{"formula": "silanol-terminated SiO2(101) in the α-cristobalite structure, αOH = 4.9 OH/nm² (single silanols only)", "case": "reaction O-SiMe3* + H → O-SiMe2* + CH4 (ligand's removal by a hydrogen atom; following O-H* + SiMe3(NMe2) → O-SiMe3* + HNMe2; the grafted Si is bonded to one O of the surface), 1.63 nm² slab cell", "xc": "r2SCAN+rVV10", "net charge of the reacting Si atom from Bader analysis of the transition state [e]": 2.66, "net charge of the reacting C atom from Bader analysis of the transition state [e]": -0.36, "net charge of the reacting H atom from Bader analysis of the transition state [e]": -0.13}